DFT results

compound & space group & functional & result \\
\hline
Hf3NbIn2 & Cmmm & r2SCAN & Hf 5d partial density of states at the Fermi level per eV per Hf atom 0.83; Nb 4d partial density of states at the Fermi level per eV per Nb atom 0.91; In 5s partial density of states at the Fermi level per eV per In atom 0.012; In 5p partial density of states at the Fermi level per eV per In atom 0.26 \\
CaNi3B2 & P6/mmm & r2SCAN & L* (CIELAB colour) 82; redness (a*) -1; b* 7; C* (CIELAB color) 7 \\